First-principles data

reaction MoO(acac)2* → MoO(acac)* + acac* on Mo(110), acac: acetylacetonate by r2SCAN+rVV10//rev-vdW-DF2 (remark: this method puts whole depositions too far uphill) → reaction energy relative to isolated adsorbed species, without coadsorbate interactions -0.89 eV
the reaction SiHI* → SiI* + H* on Si-terminated tetragonal WSi2(112) by rev-vdW-DF2 (remark: this method missed its lab check; the barrier may be too low, as DFT didn't follow the whole path) → forward activation barrier from the adsorbed reactant 0.56 eV
amorphous MoO3 slab with a surface OH density of 4.1 per nm², modeling the native oxide on molybdenum, reaction O-H* + HfCl4 → O-HfCl3* + HCl, 1.46 nm² supercell by r2SCAN+rVV10 (remark: one patch of a glass that a learned potential made) → dTS(H–Cl) of the bond formed in the reaction 1.42 Å, dTS(Hf–O) of the bond formed in the reaction 2.15 Å, O–H separation at the saddle point for the bond that breaks 1.40 Å, Hf–Cl separation at the saddle point for the bond that breaks 2.66 Å, lower bound for the imaginary normal-mode frequency of the first-order saddle point 205 cm^-1, ΔZPE‡ relative to the separated reactants -0.10 eV
amorphous Si3N4 film surface with NH2 and NH site densities of 4.3 and 4.3 nm⁻², respectively, reaction N-H* + Ru(EtCp)2 → N-Ru(EtCp)* + EtCpH (Ru(EtCp)2 = bis(ethylcyclopentadienyl)ruthenium) at a full inhibitor layer of butyltrihydroxysilane (bound by Si(nBu)(OH)3 + NH2* → SiC4H11O3* + NH3; 3.4 per nm²), less one molecule per cell,, supercell area 1.16 nm², p_gas = 10 Pa by transition-state theory on ωB97M-V//r2SCAN+rVV10 (remark: not checked against measurements; an unconfirmed saddle; its edge-sharing tetrahedra may be unusually reactive; one patch of a glass that a learned potential made; the reference layer relaxed to a lower form; the slab has a lower form; with estimated vibrations) → log10 of the first-order rate constant for reaction of the adsorbed species, in s⁻¹, at 250 °C -23.4
bare tetragonal SrTiO3(001), TiO2-ended, etch step *Ti + *OH + HCl(g) → *Ti-Cl + H2O(g) (HCl turning OH into H2O, with its Cl going to Ti; once the site has reacted with 1 HCl), 1.21 nm² cell by RPBE//r2SCAN+rVV10 (remark: not checked against measurements; a better way to the gas may need less) → energy of the desorbed gaseous product relative to its adsorbed state 0.41 eV
gaseous GeHI, name: iodogermylene by ωB97X-D3(BJ) → distance between the germanium and hydrogen atoms 1.587 Å, distance between the germanium and iodine atoms 2.512 Å, H–Ge–I interatomic angle 93 deg
H_i defect in amorphous In-Ga-Zn oxide, cation ratio In:Ga:Zn = 1:2:1 by HSE (remark: a learned potential made the glass; the activation energy is too high, to judge by measurements) → standard deviation over samples of the long-range migration barrier from the deepest site, charge +1 0.16 eV
the aqueous cleavage of the Si-O bond of SiF3-OB(OH)2 (a cluster model of borosilicate glass) by acid hydrolysis with H3O⁺, 3 further explicit waters, etchant at 1 mol/L, associative path by LC-ωPBE-D3(BJ)/SMD//B3LYP-D4 (remark: this method missed its lab check; probably too high, as the hydronium must stay beside the bond) → reactant-complex free energy at 25 °C, referenced to the free reactants 39.1 kJ/mol, relative Gibbs energy of intermediate 1 (adduct, 25 °C, separated reactants = 0) 42.1 kJ/mol, Gibbs free energy of TS2 (Si–O bond formation) relative to the separated reactants at 25 °C 68.9 kJ/mol, ΔG of the second intermediate vs. separated reactants (adduct, 25 °C) 52.1 kJ/mol, Int3 adduct free energy vs. free reactants (25 °C) 50.6 kJ/mol, ΔG(separated reactants → TS4) at 25 °C (H transfer with Si–O bond breaking) 63.8 kJ/mol
silver (Ag) [Fm-3m], hop of a single Cu impurity into an adjacent Ag vacancy, hop length 2.9 Å, hop vector (0, 0.5, 0.5) in units of the lattice vectors a, b, c by RPBE + a wind-force scattering model (remark: the same calculation in r2SCAN missed its lab check) → wind effective valence times resistivity, K, with the current parallel to the atomic jump (negative sign for a wind force along the electron flow) -103 μΩ-cm
aqueous-phase Si–N bond breaking by HF in silicon nitride modeled by the Si(NHSiH3)2(NH2)-NHSiH3 cluster, 3 extra explicit H2O, [etchant] = 1 M, associative pathway by r2SCAN-D4/SMD//B3LYP-D4 (remark: this method missed its lab check; the change with temperature is unreliable; probably overstates the barrier, as another protonated group would leave first; ωB97M-V's Si-N barriers are far below those from measured etch rates) → log10(k_Eyring/s⁻¹) per bond at 80 °C with 1 mol/L etchant 3.9
diamond cubic silicon [Fd-3m], complex formed by a N interstitial defect and a Bi substitutional, charge +1, Cs symmetry, local vibrational mode: the 3rd highest of 3, mostly of atoms other than the defect's N by r²SCAN → harmonic frequency ω 540 cm^-1, harmonic vibrational frequency (64-site supercell, single k-point) 550 cm^-1
gas-phase reaction CI3 → CI2 + I by a collision-limit estimate on PBE0-D3(BJ) (remark: not checked against measurements) → log10 k∞ (s⁻¹), upper bound, 200 °C -5.8, log10 k∞ (s⁻¹), upper bound, 300 °C -2.0, log10 k∞ (s⁻¹), upper bound, 400 °C 0.7
otherwise hydrogen-terminated Ge(110) surface, reaction GeCl4(g) → GeCl3* + Cl* (dissociative adsorption) at two bonded surface atoms (bare Ge and bare Ge), 1.36 nm² surface cell by transition-state theory on HSE06-D3(BJ)//r2SCAN+rVV10 with a ωB97M-V cluster correction (remark: r2SCAN+rVV10 missed its lab check on barriers) → log10 of the number of barrier crossings per second per free site from the gas at 1 Torr, 300 °C 2.1, log10 of the number of barrier crossings per second per free site from the gas at 1 Torr, 400 °C 2.0, log10 of the number of barrier crossings per second per free site from the gas at 1 Torr, 500 °C 2.0, lg(k/s⁻¹), adsorbed state → TS, at 300 °C 9.1, lg(k/s⁻¹), adsorbed state → TS, at 400 °C 9.5, lg(k/s⁻¹), adsorbed state → TS, at 500 °C 9.9
2H-MoSe2 (P63/mmc) with V on 3.12% of the Mo sites (5.0×10²⁰ cm⁻³), bulk layered crystal, periodic array of neutral dopants, at the undoped r2SCAN+rVV10 lattice, no spin-orbit coupling by LAK on r2SCAN+rVV10 geometries (remark: the same calculation in HSE06 missed its lab check) → hole optical effective mass along c from the rigid bands of the pristine host at equal carrier density 1.34 m₀, optical effective mass in the plane normal to c of the pure host with the Fermi level rigidly shifted to give the same hole density 0.872 m₀
gas-phase dissociative electron attachment e⁻ + Rh(C5Me5)(CO)2 → Rh(CO)2⁻ + C5Me5 by B2GP-PLYP-D3(BJ)//ωB97X-D3(BJ) (remark: not checked against measurements) → 0 K thermochemical threshold energy 1.66 eV
atomic P on the Ni-terminated δ-Ni2Si(100) surface, axes b < a < c, 1.9 P atoms/nm², most stable site by rev-vdW-DF2 → h_P above the clean-surface top atomic plane 0.89 Å, P–Si nearest-neighbour distance 2.30 Å, P–Ni nearest-neighbour distance 2.33 Å, atoms-in-molecules (AIM) charge of phosphorus -0.45 e
a-SiO2 with OH:Si = 1:6 (Si36O75H6 cell), reaction Si-OH + HCl → Si-Cl + H2O of one molecule with one Si-OH bond, at a representative 1.62 Å Si–O bond, with the attacked Si coordinated by 4 O, and the leaving O by 1 H and 1 Si at 114° to that bond by PBE0-D3(BJ) on r2SCAN+rVV10 geometries (remark: barely checked against measurements; the glass is a bond-switching model; probably about 0.2 eV too low, to judge by coupled cluster on molecules; the highest of 2 saddles) → relative TS energy ΔETS (w.r.t. the gas-phase reactant and guest-free glass) 0.91 eV, transition-state energy above the molecule's lowest state beside the bond 1.38 eV
OH-terminated amorphous Ta2O5 (4.7 OH nm⁻²), reaction [C5H7O2]* + MoCl5 → Cl* + [C5H7O2]MoCl4* at a full inhibitor layer of acetylacetone (enol) (bound by Hacac + OH* → C5H7O2* + H2O; 3.1 per nm²), less one molecule per cell,, supercell area 1.27 nm², p_gas = 10 Pa by transition-state theory on r2SCAN+rVV10 (remark: not checked against measurements; in the adsorbed product the ligand only bridges to the surface; one patch of a glass that a learned potential made; the product can fall back, so it assumes a further step that takes 1 s; the slab has a lower form; with estimated vibrations) → log10 of the net turnover frequency in s⁻¹ at 250 °C, neglecting competing reactions -5.9, log10 of the net turnover frequency in s⁻¹ at 400 °C, neglecting competing reactions -7.1, log10 of the net turnover frequency in s⁻¹ at 550 °C, neglecting competing reactions -8.2
dissociation of adsorbed Si2H6 into 2 adsorbed SiH3 on Rh(111) at a Si precoverage of 9.9 nm⁻², surface cell area 1.01 nm² by optB88-vdW//rev-vdW-DF2 (remark: not checked against measurements) → reaction energy relative to isolated adsorbed species, without coadsorbate interactions -1.24 eV
amorphous Al2O3 with a surface OH density of 7.2 nm⁻², O atom (bonded to C and Si, and to Al of the surface) of intact adsorbed SiMe3(OMe), adsorbed at an areal density of 0.90/nm² by HSE06 ΔSCF on r2SCAN+rVV10 geometries (remark: its lab check passed, but had no case like this; one small patch, and a learned potential made the glass; the surface is metastable, as it has a lower form) → O 1s core-electron binding energy (CEBE) from the adsorbate-free substrate's vacuum level on a scale anchored to one measured line 538.58 eV, EB(O 1s) − EB(substrate O 1s) 2.59 eV
gaseous MoMe(CO)2, name: dicarbonyl(methyl)molybdenum by ωB97M-V//ωB97X-D3(BJ) (remark: not checked against measurements) → vertical ionisation energy (VIE) 7.39 eV, adiabatic ionization energy 6.98 eV, electron affinity at the fixed neutral geometry 1.13 eV
the reaction AlH(CH3)2F* + IrF5* → Al(CH3)2F* + IrHF5* on Al/Ir-terminated IrAl(110) by harmonic transition-state theory on RPBE//rev-vdW-DF2 (remark: a bond is so stretched that an adsorbate may be little more than its pieces; only an estimate, as no saddle converged) → log10 k_fwd (s⁻¹ per site, unit coverages) at 200 °C 2.9, log10 k_fwd (s⁻¹ per site, unit coverages) at 300 °C 4.6, log10 k_fwd (s⁻¹ per site, unit coverages) at 400 °C 5.8
TS2 for aqueous Si–O hydrolysis of Si(OSiH3)2Cl-OSiH3 (SiO2 cluster model) by H2O, 3 further explicit waters, in pure water, associative path; at this point: H transfer by B3LYP-D4/C-PCM → length of the Si–O bond to the leaving group 1.722 Å, imaginary frequency magnitude 478 cm^-1
hafnium diantimonide (HfSb2) [P4/nmm], r2SCAN-relaxed structure by r²SCAN → average Fermi velocity 7.35 ×10⁵ m/s